DFT results

| Compound | Symmetry | Case | Theory | Remark | Substitutional energy [eV] |
|---|---|---|---|---|---|
| Pb₂SnS₂Se | Pm | bromine substituting for sulfur (site 4 of 4), 1 in every 8 substituted | vdW-DF3-opt2 | - | 0.1 |
| WMoRhAl₅ | P4/mmm | cadmium substituting for aluminum (next to 6 Al, 2 Mo, 2 Rh and 2 W), 1 in every 20 substituted | r2SCAN+SOC | doubtful: it includes the strain energy of another functional's geometry | 1.6 |
| CsKSb₃ | Fmmm | strontium substituting for potassium, 1 in every 6 substituted | rev-vdW-DF2 | doubtful: it includes the strain energy of another functional's geometry | -0.8 |
| orthorhombic beryllium silicon nitride | - | rhenium substituting for silicon, 1 in every 8 substituted | SevenNet-l3i5 (machine-learned potential) | - | 5.1 |